{"compound": "Re single atom + V_S(top) + V_S(bottom), same column, in free-standing 1H-WS₂ monolayer", "method": "rev-vdW-DF2 on r2SCAN+rVV10 geometries", "remark": "the same calculation in r2SCAN+rVV10 missed its lab check", "energy change from an adatom on the pristine sheet to the most stable site [eV]": -2.88, "relative energy of the pass-through transition state (zero: adatom on pristine sheet) [eV]": -0.23}
{"compound": "InGaZnO₄ with an amorphous structure", "system": "O atom (bonded to 2 In and 1 Zn; to 3 In and 1 Zn without the defect; 2.75 Å from the defect) at an O vacancy holding one H (charge -1; as H on metal; the missing O was bonded to 1 In, 1 Ga and 2 Zn; nearest metals Ga at 2.0 Å, In at 2.1 Å, Zn at 2.3 Å, Zn at 2.4 Å and In at 3.6 Å)", "method": "HSE06 on r2SCAN geometries", "remark": "such values missed their lab check; a learned potential made the glass; it may ionize in a larger cell; metals trap two of the electrons, and in HSE06 such forms are almost never as stable as charge +1; the sign means little, as η is near 1", "C_Q(¹⁷O) [MHz]": 2.09}
{"compound": "BBr₃ adsorbate on a hydroxylated α-Al₂O₃(0001) surface with a bridging OH coverage of 15.3 per nm²", "system": "coverage 0.73 × 10¹⁴ cm⁻², molecular state", "method": "ωB97M-V//r2SCAN+rVV10", "remark": "not checked against measurements; a bond of the surface opens", "binding energy to the surface (negative if bound) [eV]": -1.64}
{"compound": "reaction Ru(C₂H₅)* + O* → Ru(C₂H₄)* + OH* on the Ru(0001) surface", "method": "rev-vdW-DF2", "remark": "this method puts whole depositions too far uphill", "energy of reaction with all species adsorbed separately [eV]": 0.38}
{"compound": "clean TiN(100) surface", "system": "ordered monolayer of the phosphonic acid C12H27O3P (R-PO(OH)2 → RPO3* + H2, R = dodecyl)", "method": "optB88-vdW on rev-vdW-DF2 geometries", "remark": "not checked against measurements; a small difference, which magnifies errors", "grafting energy per additional molecule between grafting densities of 3.20 and 3.74 nm⁻² (negative = favourable) [eV]": -2.5, "grafting energy per additional molecule between grafting densities of 3.74 and 4.48 nm⁻² (negative = favourable) [eV]": -3.5}
{"compound": "prereaction complex for the ligand exchange RhCl(PF₃)₂(g) + AlH(CH₃)₂(g) → RhH(PF₃)₂(g) + Al(CH₃)₂Cl(g)", "system": "spin-zero state", "method": "ωB97X-D3(BJ)", "Rh–Cl distance (bond broken in the reaction) [angstrom]": 2.41, "Rh-Cl MBO (bond broken on reaction)": 0.53, "Al–H distance (bond broken in the reaction) [angstrom]": 1.59, "Al-H MBO (bond broken on reaction)": 0.88, "rhodium–hydrogen distance for the bond that the reaction forms [angstrom]": 3.00, "Mayer bond order for the rhodium–hydrogen bond established in the course of the reaction": 0.06}
{"compound": "beta-SiC", "system": "manganese-on-carbon substitution, charge +2, 3 unpaired electrons, Mn relaxed off the site, like an interstitial beside a vacancy", "method": "HSE06 (partly with r2SCAN force constants) + T-matrix", "remark": "not checked against measurements; the defect's scattering is probably a little low; a weak resonance can come from the cell's size; leaves out scattering by the defect's spin or reorientation; from a small supercell, whose images affect the defect strongly", "resonance frequency for phonon scattering [THz]": 4.1}
{"compound": "monoclinic HfO₂", "space_group": "P2₁/c, No. 14", "system": "S_O, O site with Hf coordination number 3 and average bond distance 2.08 Å, supercell moment 1 μB for charge +5, 0 μB for charge +4", "method": "DD-r2SCAN", "remark": "it has rearranged away from the named sites; one charge is never the lowest (negative U); the same atoms are lower as another defect; an unsure charge correction; the host also self-traps holes; such barriers missed their lab check, and real ones can be far lower", "hole capture barrier E_b (classical, CCD, initial charge state q = +4) [eV]": 0.09, "Marcus barrier for valence-band hole capture by the +4 charge state [eV]": 0.07}
{"compound": "bare Mo(110)", "system": "reaction Mo(NMe2)4 → Mo(NMe2)3* + NMe2* (Mo(NMe2)4 = tetrakis(dimethylamido)molybdenum) at a full inhibitor layer of acetylacetone (enol) (bound by Hacac → C5H7O2* + ½ H2; 3.3 per nm²), less one molecule per cell,, 1.54 nm² cell, gas at 10 Pa", "method": "transition-state theory on rev-vdW-DF2//r2SCAN+rVV10", "remark": "not checked against measurements; a product has no bond to the surface, and might desorb; a structure isn't fully relaxed; from a constrained structure, not a true saddle; the product can fall back, so it assumes a further step that takes 1 s; with estimated vibrations", "lg(r_net / s⁻¹) per site, competing pathways excluded, T = 150 °C": -19.1, "lg(r_net / s⁻¹) per site, competing pathways excluded, T = 250 °C": -18.7, "lg(r_net / s⁻¹) per site, competing pathways excluded, T = 350 °C": -18.5}
{"compound": "Rh", "space_group": "Fm-3m", "system": "Ar on Rh's site at the 1/2⟨110⟩ 60° dislocation, Burgers vector 1/2⟨110⟩, line along ⟨110⟩, glide plane (111), one defect per 8.0 Å of line", "method": "GGA-PBEsol", "d_NN(Ar) at the dislocation core [angstrom]": 2.61, "Löwdin charge on Ar at the dislocation core [e]": 0.29, "distance of the lowest-energy site from the dislocation core centre [angstrom]": 3.1, "excess Voronoi volume of its most stable site in the clean dislocation core [%]": 7.3}
{"compound": "CHNH* dissociation to CNH* + H* on the Ti₅Si₃(0001) surface exposing both Si and Ti", "method": "rev-vdW-DF2", "remark": "the program warned about an electronic state; the barrier may be too low, as DFT didn't follow the whole path", "C-H bond length in the transition state (breaking bond) [angstrom]": 1.47, "ν_imag of the transition state (magnitude, slab frozen) [1/cm]": 729, "transition-state net Bader charge of the adsorbate [e]": -1.45, "ZPE correction to E_a,fwd [eV]": -0.17}
{"compound": "gaseous SiFI2", "system": "name: fluorodiiodosilyl radical", "method": "r2SCAN-D4//ωB97X-D3(BJ)", "adiabatic ionization energy [eV]": 7.66}
{"compound": "gaseous [AlMe2Cl]2", "method": "PBE0-D3(BJ)", "dipole moment [D]": 0.01, "HOMO level [eV]": -7.66, "calculated HOMO/LUMO gap, ΔE_H-L [eV]": 7.23, "E_ZPE [kJ mol⁻¹]": 385.8, "entropy at 298 K and standard pressure [J/(mol K)]": 509, "harmonic ν̃ of the most intense IR band [1/cm]": 722}
{"compound": "the gas-phase reaction GeHBr3 → GeBr3 + H", "method": "a collision-limit estimate on ωB97M(2)//PBE0-D3(BJ)", "remark": "not checked against measurements", "log10 of an upper bound on the high-pressure rate constant in s⁻¹ at 200 °C": -18.3, "log10 of an upper bound on the high-pressure rate constant in s⁻¹ at 300 °C": -12.2, "log10 of an upper bound on the high-pressure rate constant in s⁻¹ at 400 °C": -7.9}
{"compound": "Mo3Al", "space_group": "Pm-3n", "system": "free-standing 0.75 nm thick (111) film, 11 atomic layers, both faces Al-terminated, 300 K, current along [10-1]", "method": "RPBE on rescaled r2SCAN geometries", "remark": "not checked against measurements", "ballistic conductance per width G/W at -0.2 eV relative to the Fermi level [G₀/nm]": 2.69, "ballistic conductance per width G/W at -0.1 eV relative to the Fermi level [G₀/nm]": 2.26, "ballistic conductance per width G/W at +0.1 eV relative to the Fermi level [G₀/nm]": 3.08, "ballistic conductance per width G/W at +0.2 eV relative to the Fermi level [G₀/nm]": 2.69}
{"compound": "beta-Si₃N₄", "system": "P_Si-Vac_N associate, charge -1, spin 1/2, on the N site with 3 Si at a mean 1.74 Å, about C1 symmetry, nucleus: Si with 4 N at 1.73 to 1.74 Å, 5.03 Å from the atom with the most spin", "method": "DD-PBE0 on HSE06 geometries", "remark": "this charge is never the stable one", "net unpaired spin inside the atomic Voronoi polyhedron [electrons]": 0.014}